We ran DFT (PBE) on AlIn3O6 (R3, rhombohedral) (remark: doubtful) and found that its directionally averaged hole effective mass (harmonic mean) is 2.423 m_0.